DFT results

TiMnCoSn (F$\bar{4}$3m), +1.5% biaxial strain in the (001) plane | HSE06 hybrid DFT | calculated bandgap 0.9 eV
CaMg$_{2}$S$_{3}$ (Immm) | N12-SX | calculated bandgap 4.2 eV
Sc$_{3}$AsS$_{2}$Se$_{4}$ (Cm), +2.25% uniaxial strain along [010], other dimensions held | HSE03 | calculated bandgap 1.4 eV
SrAu4P2 (R-3m) | HISS | calculated bandgap 0.0 eV
Y$_{6}$Si$_{3}$Te$_{2}$S (C2/m) | r2SCAN meta-GGA | calculated bandgap 0.0 eV
MnPtNi$_{4}$ (P2/m) | r2SCAN+rVV10 | calculated bandgap 0.0 eV
BaSnSeO6 (P312) | MVS | calculated bandgap 3.5 eV
AuSb (P6$_{3}$/mmc) | HSE06 hybrid DFT | calculated bandgap 0.0 eV